1. inverse perovskite SnLa₃N: PBEsol density of states within about 0.4 eV of the Fermi level 0.668 states/eV per atom, highest zone-centre vibration of the computed cell 326.9 cm⁻¹
2. Hf₅Sc [No. 189]: r2SCAN+SOC density of states within about 0.4 eV of the Fermi level 0.765 states/eV per atom
3. La₄Mg₅Ca [No. 10]: PBEsol density of states within about 0.4 eV of the Fermi level 0.963 states/eV per atom, highest zone-centre vibration of the computed cell 216.2 cm⁻¹
4. AlCdMgCa₃ [No. 139]: r2SCAN+SOC density of states within about 0.4 eV of the Fermi level 0.587 states/eV per atom, energy of mixing from Ca3Mg2Al and Ca3Cd2Al in the P4/mmm structure 4.191 meV/atom
5. Zn₁₀PtPd [No. 12]: AM05 density of states within about 0.4 eV of the Fermi level 0.246 states/eV per atom
6. Sn₃NbS₂Se₆ [No. 156]: r2SCAN+D3(BJ) density of states within about 0.4 eV of the Fermi level 0.415 states/eV per atom
7. Fe₂CaBa₃Se₉ [No. 156]: PBEsol+SOC (remark: not the ground state) density of states within about 0.4 eV of the Fermi level 0.708 states/eV per atom, largest spin moment on one atom 2.699 μB, largest orbital moment on one atom, in size 0.112 μB
8. PdAu2Cu9 [P-3m1]: optPBE-vdW density of states within about 0.4 eV of the Fermi level 0.282 states/eV per atom
9. Co₂Ru₂YLaB₄ [No. 21]: AM05 density of states within about 0.4 eV of the Fermi level 0.429 states/eV per atom
10. Sn₂Zn₄CdMg₅ [No. 139]: r2SCAN+rVV10 density of states within about 0.4 eV of the Fermi level 0.344 states/eV per atom
11. Co₂LaSiGe [No. 107]: HSE12s+SOC density of states within about 0.4 eV of the Fermi level 0.256 states/eV per atom, energy of mixing from LaCo2Ge2 and LaCo2Si2 in the I4/mmm structure 0.173 meV/atom
12. GaAg₂O₄ [No. 88]: LDA density of states within about 0.4 eV of the Fermi level 0.504 states/eV per atom
13. BiYLa [No. 69]: HSE06 density of states within about 0.4 eV of the Fermi level 0.751 states/eV per atom
14. Ti₂HfSe₆ [No. 162]: rVV10 density of states within about 0.4 eV of the Fermi level 0.377 states/eV per atom
15. N₂Te₃O₂ [No. 15]: PBEsol+D3(BJ) (remark: doubtful) density of states within about 0.4 eV of the Fermi level 0.208 states/eV per atom
16. AlFe₃Si₂ [No. 123]: HISS density of states within about 0.4 eV of the Fermi level 0.169 states/eV per atom
17. Zn₃CuAgLa [No. 38]: r²SCAN density of states within about 0.4 eV of the Fermi level 0.471 states/eV per atom
18. SrPdAs [I41md]: optB88-vdW density of states within about 0.4 eV of the Fermi level 0.445 states/eV per atom
19. CuAg2 [Fmmm]: r2SCAN+D3(BJ)+SOC (remark: doubtful: the cells may differ in a second way, such as a distortion that only some of them made, so their differences needn't come from the stated change) density of states within about 0.4 eV of the Fermi level 0.261 states/eV per atom
20. Ni₃Ta₈C [No. 89]: PBEsol density of states within about 0.4 eV of the Fermi level 0.778 states/eV per atom, shear modulus (Hill average) 115.4 GPa, Young's modulus (Hill average) 299.1 GPa, elastic constant C11 384.5 GPa, elastic constant C12 198.2 GPa, elastic constant C13 156.8 GPa
21. SnZr₂Se₅Te [No. 8]: rVV10 density of states within about 0.4 eV of the Fermi level 0.303 states/eV per atom, shear modulus (Hill average) 12.87 GPa, Young's modulus (Hill average) 33.72 GPa, highest zone-centre vibration of the computed cell 231.4 cm⁻¹, Poisson's ratio (Hill average) 0.310
22. SnGe3 [Pmn21]: vdW-DF3-opt2 density of states within about 0.4 eV of the Fermi level 0.096 states/eV per atom
23. trigonal barium disilicide [No. 164]: r²SCAN density of states within about 0.4 eV of the Fermi level 0.289 states/eV per atom
24. Ni₂Fe₄Ti₃Hf₃ [No. 139]: r2SCAN+rVV10 density of states within about 0.4 eV of the Fermi level 0.759 states/eV per atom, energy of mixing from Hf3Fe2Ni and Ti3Fe2Ni in the P4/mmm structure 30.46 meV/atom
25. Cr₃TiN₄ [No. 221]: BEEF-vdW (remark: not the ground state) density of states within about 0.4 eV of the Fermi level 0.502 states/eV per atom, spin polarisation near the Fermi level 39.91 %, shear modulus (Hill average) 162.9 GPa, Young's modulus (Hill average) 396.1 GPa, highest zone-centre vibration of the computed cell 496.6 cm⁻¹, largest spin moment on one atom 2.577 μB
26. BiSnCdSb [No. 8]: BLYP density of states within about 0.4 eV of the Fermi level 0.309 states/eV per atom
27. Mg6Hf2ZrIn3 [C2/m], at 8 GPa: LDA density of states within about 0.4 eV of the Fermi level 0.427 states/eV per atom
28. CuTi [No. 65]: HISS density of states within about 0.4 eV of the Fermi level 0.679 states/eV per atom
29. Cd₃ScLuLa [No. 139]: HISS density of states within about 0.4 eV of the Fermi level 0.652 states/eV per atom
30. InY₂MgO [No. 123]: r²SCAN density of states within about 0.4 eV of the Fermi level 0.481 states/eV per atom, highest zone-centre vibration of the computed cell 369.1 cm⁻¹
31. Nb6RuIr [Pm-3]: r²SCAN density of states within about 0.4 eV of the Fermi level 0.632 states/eV per atom, shear modulus (Hill average) 101.5 GPa, Young's modulus (Hill average) 265.4 GPa, highest zone-centre vibration of the computed cell 314.8 cm⁻¹, energy of mixing from Nb3Ir and Nb3Ru in the Pm-3n structure -7.166 meV/atom, Poisson's ratio (Hill average) 0.307
32. InRu₂Zr [No. 65]: PBEsol density of states within about 0.4 eV of the Fermi level 0.721 states/eV per atom, highest zone-centre vibration of the computed cell 233.4 cm⁻¹